1. ZrTi2InC (P4/mmm): r²SCAN density of electronic states at εF 0.45 per eV per atom